Calculated properties

MgSbSe2I [No. 12] / DFT (PBEsol) / lowest zone-center optical phonon frequency (negative if imaginary): 40.32 1/cm / average ε∞: 9.811 / n_avg (long-wavelength limit, mean over directions): 3.132